Calculated properties

With TASK, we obtain for Cs2PdF3Br in Amm2 (remark: doubtful) a harmonic mean of the directional hole effective masses of 5.317 m_e.
With DFT-LDA, we obtain for Al2CS in I-42d (remark: doubtful) a harmonic mean of the directional hole effective masses of 0.497 m_e.
With GGA-PBEsol, we obtain for Ca2MnSbO6 in C2/m (+2.4% shear strain between [001] and [010]) (remark: not the ground state; doubtful: the gap is so narrow that the bands may be inverted) a harmonic mean of the directional hole effective masses of 1.631 m_e.
Calculations on r-boron nitride in R3m (at 6 GPa) with rVV10 (remark: doubtful) yield a harmonic mean of the directional hole effective masses of 0.905 m_e.
With GGA-PBEsol, we obtain for 6H-zinc sulfide in P6_3mc (-3% uniaxial strain along [11-20]) a harmonic mean of the directional hole effective masses of 0.417 m_e, an elastic strain energy of 5.462 meV per atom and a tension-positive uniaxial stress of -2.978 GPa. Experimentally, unstrained ZnS (wurtzite, P63mc) has a hole mass of 0.6 m_e.
With r²SCAN+D3(BJ)-ATM, we obtain for C2N4O4Se3 in C2/c (on the lattice of C2N4O4S3) a harmonic mean of the directional hole effective masses of 2.872 m_e.
Calculations on C10H4N4S4 in P2_1/c with HSE03 (remark: doubtful) yield a harmonic mean of the directional hole effective masses of 1.095 m_e.
Calculations on Cs2NbO3F in I4mm with BLYP yield a harmonic mean of the directional hole effective masses of 1.734 m_e.
With r²SCAN, we obtain for C2H4N2Te2 in P2_1/c (remark: doubtful) a harmonic mean of the directional hole effective masses of 1.052 m_e.
With GGA-PBEsol, we obtain for aluminum tetraoxycarbide (Al4CO4) in Cmc2_1 (+0.5% uniaxial strain along [001]) (remark: doubtful) a harmonic mean of the directional hole effective masses of 6.781 m_e.
With r²SCAN, we obtain for Cu3AgZn2Si2S8 in C2 a harmonic mean of the directional hole effective masses of 0.628 m_e.
With GGA-PBEsol, we obtain for ordered KSbS0.5Se1.5 in P1 (at 8 GPa) (remark: doubtful: the gap is so narrow that the bands may be inverted) a harmonic mean of the directional hole effective masses of 0.396 m_e.
Calculations on carbon dioxide-I (at 2 GPa) with HLE17 (remark: doubtful) yield a harmonic mean of the directional hole effective masses of 4.955 m_e.
Calculations on WAlO4 in C2/m (+3% biaxial strain in the (100) plane) with GLLB-SC (remark: doubtful) yield a harmonic mean of the directional hole effective masses of 5.671 m_e.
Calculations on Sr3Ga3Ge2TaO14 in P321 (+3% biaxial strain in the (0001) plane) with GGA-PBEsol (remark: doubtful) yield a harmonic mean of the directional hole effective masses of 2.909 m_e.
Calculations on SrGaSiH in P3m1 (-2.4% biaxial strain in the (10-10) plane) with r²SCAN (remark: doubtful) yield a harmonic mean of the directional hole effective masses of 0.910 m_e.
With AK13, we obtain for TlZnI3 in C2/m a harmonic mean of the directional hole effective masses of 1.169 m_e and a median energy of optical transitions of 6.909 eV.
Calculations on Cs2UO2Cl4 in C2/m (+2.25% biaxial strain in the (001) plane, other dimensions held) with GGA-PBEsol (remark: doubtful) yield a harmonic mean of the directional hole effective masses of 7.596 m_e.
With r²SCAN+D3(BJ), we obtain for In3Ga5Se5S3 in P3m1 (at 2 GPa) a harmonic mean of the directional hole effective masses of 0.314 m_e.
With optB88-vdW, we obtain for Zn3AsCl3 in Pm a harmonic mean of the directional hole effective masses of 0.285 m_e.
Calculations on ordered Hf0.5Ti0.5O2 in Pm with TASK yield a harmonic mean of the directional hole effective masses of 1.345 m_e.
With r²SCAN, we obtain for ordered Rb0.25Li0.75GaH in Pm (remark: doubtful) a harmonic mean of the directional hole effective masses of 0.062 m_e.
Calculations on Na3Ba3Sb2Bi in P-62m (at 3 GPa) with vdW-DF3-opt2 yield a harmonic mean of the directional hole effective masses of 0.216 m_e.
With r²SCAN+rVV10, we obtain for SnPbCd2Br4I4 in P-1 a harmonic mean of the directional hole effective masses of 1.117 m_e.
With r²SCAN, we obtain for ordered Lu2Sn1.5Ge0.5O7 in R-3m a harmonic mean of the directional hole effective masses of 1.138 m_e.
Calculations on Hf2PtSe6 in R-3 with r²SCAN+D3(BJ) yield a harmonic mean of the directional hole effective masses of 0.353 m_e.
Calculations on C16H12N8S2 in P-1 with r²SCAN+D3(BJ)-ATM (remark: doubtful) yield a harmonic mean of the directional hole effective masses of 4.156 m_e.
Calculations on Pb2Cd3Se3Te2 in R3m with r²SCAN yield a harmonic mean of the directional hole effective masses of 0.585 m_e.
Calculations on ZrMnIrGe in F-43m with MS2 yield a harmonic mean of the directional hole effective masses of 0.345 m_e.
Calculations on ordered Mg0.2Zn0.8S0.2Te0.8 in I-4m2 with r²SCAN yield a harmonic mean of the directional hole effective masses of 0.300 m_e.
Calculations on SrCaFeN2 in C2/m (-2.25% uniaxial strain along [100], other dimensions held) with r²SCAN yield a harmonic mean of the directional hole effective masses of 1.965 m_e, a maximum site-projected spin moment of 2.801 μB, an elastic strain energy of 2.515 meV per atom and a tension-positive uniaxial stress of -1.864 GPa.
Calculations on Cu3VS3Te in R3m with OFR2 yield a harmonic mean of the directional hole effective masses of 0.582 m_e.